LAK on r2SCAN geometries run on amorphous Ga-Zn mixed oxide with a molar Ga-to-Zn ratio of 5:1, O atom (bonded to 3 Ga at 1.80 to 2.18 Å), defect-free quenched configuration #5 (remark: such values missed their lab check; a learned potential made the glass; the sign means little, as η is near 1) finished: ¹⁷O quadrupole coupling constant (C_Q) = 4.71 MHz
LAK on r2SCAN geometries run on amorphous In-Zn mixed oxide with a molar In-to-Zn ratio of 1:3, O atom (bonded to 1 In and 3 Zn; 3.12 Å from the defect) at interstitial H (charge -1; as H on metal; nearest metals Zn at 1.6 Å, In at 1.9 Å, Zn at 2.4 Å, Zn at 3.1 Å and Zn at 3.4 Å) (remark: such values missed their lab check; a learned potential made the glass; usually not the lowest form at this charge) finished: ¹⁷O quadrupole coupling constant (C_Q) = -3.60 MHz
HSE06 on r2SCAN geometries run on amorphous Ga-Zn oxide (Ga:Zn = 2:1), O atom (bonded to 3 Ga; 2.63 Å from the defect) at an O vacancy holding two H (charge +2; as one H on metal and a hydroxyl; the missing O was bonded to 2 Ga and 1 Zn; nearest metals Zn at 1.7 Å, Ga at 1.8 Å, Ga at 3.1 Å, Ga at 3.3 Å and Ga at 3.3 Å) (remark: such values missed their lab check; a learned potential made the glass; includes a lasting rearrangement of the glass) finished: ¹⁷O quadrupole coupling constant (C_Q) = 4.70 MHz
LAK on r2SCAN geometries run on amorphous In-Ga mixed oxide with a molar In-to-Ga ratio of 1:2, O atom (bonded to 2 In and 2 Ga; 3.95 Å from the defect) at an O vacancy (charge +2; the missing O was bonded to 2 In and 2 Ga; nearest metals Ga at 2.3 Å, In at 2.4 Å, Ga at 2.4 Å, In at 2.4 Å and Ga at 3.3 Å) (remark: such values missed their lab check; a learned potential made the glass) finished: ¹⁷O quadrupole coupling constant (C_Q) = -3.29 MHz
LAK on r2SCAN geometries run on amorphous In-Zn mixed oxide with a molar In-to-Zn ratio of 1:1, O atom (bonded to 4 In; 3.29 Å from the defect) at interstitial H (charge -1; as a hydroxyl; nearest metals Zn at 2.5 Å, Zn at 2.7 Å, In at 2.8 Å, In at 2.8 Å and In at 3.0 Å) (remark: such values missed their lab check; a learned potential made the glass; it may ionize in a larger cell; metals trap two of the electrons, and in HSE06 such forms are almost never as stable as charge +1) finished: ¹⁷O quadrupole coupling constant (C_Q) = 2.01 MHz
LAK on r2SCAN geometries run on amorphous In-Zn oxide (In:Zn = 1:5), O atom (bonded to 4 Zn; 2.94 Å from the defect) at an O vacancy holding two H (charge +2; as one H on metal and a hydroxyl; the missing O was bonded to 2 In and 2 Zn; nearest metals Zn at 1.9 Å, Zn at 1.9 Å, In at 2.6 Å, In at 2.9 Å and Zn at 3.3 Å) (remark: such values missed their lab check; a learned potential made the glass) finished: ¹⁷O quadrupole coupling constant (C_Q) = -2.30 MHz
r2SCAN run on amorphous Ga-Zn oxide (Ga:Zn = 1:2), O atom (bonded to 1 Ga and 3 Zn; 3.27 Å from the defect) at an O vacancy holding two H (charge +2; as one H on metal and a hydroxyl; the missing O was bonded to 2 Ga and 1 Zn; nearest metals Ga at 1.9 Å, Ga at 1.9 Å, Ga at 2.9 Å, Zn at 3.0 Å and Zn at 3.3 Å) (remark: such values missed their lab check; a learned potential made the glass) finished: ¹⁷O quadrupole coupling constant (C_Q) = 1.52 MHz, quadrupole asymmetry parameter η = 0.28
HSE06 on r2SCAN geometries run on amorphous In-Ga mixed oxide with a molar In-to-Ga ratio of 1:5, O atom (bonded to 1 In and 3 Ga; 2.85 Å from the defect) at interstitial H (charge -1; as H on metal; nearest metals Ga at 1.7 Å, In at 1.8 Å, Ga at 2.3 Å, In at 2.8 Å and Ga at 3.6 Å) (remark: such values missed their lab check; a learned potential made the glass; usually not the lowest form at this charge; the sign means little, as η is near 1) finished: ¹⁷O quadrupole coupling constant (C_Q) = 3.66 MHz
LAK on r2SCAN geometries run on amorphous In-Zn oxide (In:Zn = 1:2), O atom (bonded to 2 In and 2 Zn at 1.93 to 2.25 Å), defect-free, quenched sample 3 (remark: such values missed their lab check; a learned potential made the glass) finished: ¹⁷O quadrupole coupling constant (C_Q) = -1.51 MHz
r2SCAN run on amorphous In-Ga-Zn oxide (In:Ga:Zn = 1:2:1), O atom (bonded to 1 Ga and 2 Zn; 1.94 Å from the defect) at interstitial H (charge -1; as a hydroxyl; nearest metals Ga at 2.3 Å, Ga at 2.3 Å, Zn at 2.8 Å, Zn at 3.0 Å and In at 3.0 Å) (remark: such values missed their lab check; a learned potential made the glass; metals trap two of the electrons, and in HSE06 such forms are almost never as stable as charge +1; includes a lasting rearrangement of the glass) finished: ¹⁷O quadrupole coupling constant (C_Q) = 5.30 MHz, quadrupole asymmetry parameter η = 0.37
r2SCAN run on amorphous InGaZnO4, O atom (bonded to 2 In, 1 Ga and 1 Zn; 3.65 Å from the defect) at an O vacancy holding one H (charge -1; as H on metal; the missing O was bonded to 1 In, 1 Ga and 1 Zn; nearest metals Ga at 1.7 Å, Zn at 1.7 Å, In at 2.4 Å, Ga at 2.6 Å and In at 2.9 Å) (remark: such values missed their lab check; a learned potential made the glass; it may ionize in a larger cell; metals trap two of the electrons, and in HSE06 such forms are almost never as stable as charge +1) finished: ¹⁷O quadrupole coupling constant (C_Q) = 1.32 MHz, quadrupole asymmetry parameter η = 0.60
HSE06 on r2SCAN geometries run on amorphous In-Ga-Zn-O (In:Ga:Zn = 3:1:1), O atom (bonded to 3 Ga; 3.03 Å from the defect) at an O vacancy holding one H (charge -1; as H on metal; the missing O was bonded to 2 In and 2 Zn; nearest metals Zn at 1.7 Å, Zn at 1.9 Å, In at 2.4 Å, Zn at 2.5 Å and Ga at 3.2 Å) (remark: such values missed their lab check; a learned potential made the glass; it may ionize in a larger cell; metals trap two of the electrons, and in HSE06 such forms are almost never as stable as charge +1; includes a lasting rearrangement of the glass) finished: ¹⁷O quadrupole coupling constant (C_Q) = 6.23 MHz
r2SCAN run on amorphous In-Ga-Zn oxide (In:Ga:Zn = 2:1:3), O atom (bonded to 1 In and 3 Zn; to 2 In and 2 Zn without the defect; 3.73 Å from the defect) at an O vacancy holding one H (charge -1; as H on metal; the missing O was bonded to 3 In and 1 Zn; nearest metals In at 2.0 Å, In at 2.1 Å, Zn at 2.4 Å, Zn at 3.2 Å and Zn at 3.2 Å) (remark: such values missed their lab check; a learned potential made the glass; it may ionize in a larger cell; metals trap two of the electrons, and in HSE06 such forms are almost never as stable as charge +1; includes a lasting rearrangement of the glass) finished: ¹⁷O quadrupole coupling constant (C_Q) = -1.72 MHz, quadrupole asymmetry parameter η = 0.54
HSE06 on r2SCAN geometries run on amorphous In-Ga-Zn-O (In:Ga:Zn = 1:3:6), O atom (bonded to 1 In and 2 Zn; to 1 In and 3 Zn without the defect; 1.85 Å from the defect) at an O vacancy (charge +2; the missing O was bonded to 2 Ga and 1 Zn; nearest metals Ga at 1.8 Å, Zn at 1.9 Å, Ga at 2.7 Å, In at 3.1 Å and Zn at 3.1 Å) (remark: such values missed their lab check; a learned potential made the glass) finished: ¹⁷O quadrupole coupling constant (C_Q) = 4.62 MHz
LAK on r2SCAN geometries run on amorphous In-Ga-Zn oxide (In:Ga:Zn = 2:1:2), O atom (bonded to 3 In; 3.19 Å from the defect) at interstitial H (charge -1; as a hydroxyl; nearest metals Zn at 2.5 Å, In at 2.8 Å, In at 3.0 Å, In at 3.1 Å and Zn at 3.2 Å) (remark: such values missed their lab check; a learned potential made the glass; metals trap two of the electrons, and in HSE06 such forms are almost never as stable as charge +1) finished: ¹⁷O quadrupole coupling constant (C_Q) = 2.66 MHz
LAK on r2SCAN geometries run on amorphous In-Ga-Zn oxide (In:Ga:Zn = 1:4:1), O atom (bonded to 1 In, 1 Ga and 2 Zn at 1.97 to 2.30 Å), defect-free, quenched sample 6 (remark: such values missed their lab check; a learned potential made the glass) finished: ¹⁷O quadrupole coupling constant (C_Q) = -1.91 MHz
LAK on r2SCAN geometries run on amorphous In-Zn mixed oxide with a molar In-to-Zn ratio of 5:1, O atom (bonded to 4 In; 3.61 Å from the defect) at an O vacancy holding two H (charge +2; as one H on metal and a hydroxyl; the missing O was bonded to 3 In; nearest metals In at 2.0 Å, In at 2.3 Å, In at 2.7 Å, Zn at 2.8 Å and In at 3.5 Å) (remark: such values missed their lab check; a learned potential made the glass; the sign means little, as η is near 1) finished: ¹⁷O quadrupole coupling constant (C_Q) = 2.79 MHz
HSE06 on r2SCAN geometries run on amorphous In₂O₃, O atom (bonded to 4 In; 3.20 Å from the defect) at an O vacancy holding one H (charge +1; as H on metal; the missing O was bonded to 4 In; nearest metals In at 2.0 Å, In at 2.1 Å, In at 2.2 Å, In at 2.9 Å and In at 3.5 Å) (remark: such values missed their lab check; a learned potential made the glass) finished: ¹⁷O quadrupole coupling constant (C_Q) = 3.17 MHz
HSE06 on r2SCAN geometries run on amorphous In-Ga-Zn-O (In:Ga:Zn = 3:2:1), O atom (bonded to 2 In and 1 Ga; 3.13 Å from the defect) at an O vacancy holding one H (charge +1; as H on metal; the missing O was bonded to 2 In and 1 Ga; nearest metals In at 1.9 Å, In at 2.1 Å, Ga at 2.7 Å, Ga at 3.1 Å and Ga at 3.4 Å) (remark: such values missed their lab check; a learned potential made the glass) finished: ¹⁷O quadrupole coupling constant (C_Q) = 3.89 MHz
r2SCAN with semicore states run on amorphous In-Ga-Zn-O (In:Ga:Zn = 5:1:3), O atom (bonded to 3 In and 1 Zn at 1.97 to 2.25 Å), defect-free quenched configuration #5 (remark: such values missed their lab check; a learned potential made the glass) finished: ¹⁷O quadrupole coupling constant (C_Q) = -1.94 MHz
r2SCAN with semicore states run on amorphous In-Ga mixed oxide with a molar In-to-Ga ratio of 2:1, O atom (bonded to 3 In and 1 Ga at 1.97 to 2.27 Å), defect-free quenched configuration #7 (remark: such values missed their lab check; a learned potential made the glass) finished: ¹⁷O quadrupole coupling constant (C_Q) = 3.35 MHz
HSE06 on r2SCAN geometries run on amorphous In-Zn mixed oxide with a molar In-to-Zn ratio of 2:1, O atom (bonded to 2 In and 2 Zn; 3.45 Å from the defect) at an O vacancy holding one H (charge +1; as H on metal; the missing O was bonded to 2 In and 1 Zn; nearest metals Zn at 1.8 Å, In at 2.1 Å, In at 2.6 Å, In at 3.7 Å and Zn at 3.8 Å) (remark: such values missed their lab check; a learned potential made the glass; includes a lasting rearrangement of the glass; the sign means little, as η is near 1) finished: ¹⁷O quadrupole coupling constant (C_Q) = -2.79 MHz
r2SCAN run on amorphous In-Ga-Zn-O (In:Ga:Zn = 2:3:1), O atom (bonded to 1 In, 2 Ga and 1 Zn; 3.44 Å from the defect) at interstitial H (charge -1; as H on metal; nearest metals Zn at 1.6 Å, Ga at 1.7 Å, Ga at 3.2 Å, Ga at 3.5 Å and Zn at 3.6 Å) (remark: such values missed their lab check; a learned potential made the glass; usually not the lowest form at this charge) finished: ¹⁷O quadrupole coupling constant (C_Q) = 4.95 MHz, quadrupole asymmetry parameter η = 0.46
r2SCAN run on amorphous In-Ga-Zn-O (In:Ga:Zn = 2:1:1), O atom (bonded to 3 In and 1 Ga; 2.53 Å from the defect) at interstitial H (charge -1; as H on metal; nearest metals Ga at 1.6 Å, In at 2.6 Å, Ga at 2.7 Å, Zn at 2.7 Å and Ga at 2.8 Å) (remark: such values missed their lab check; a learned potential made the glass; usually not the lowest form at this charge) finished: ¹⁷O quadrupole coupling constant (C_Q) = 4.01 MHz, quadrupole asymmetry parameter η = 0.85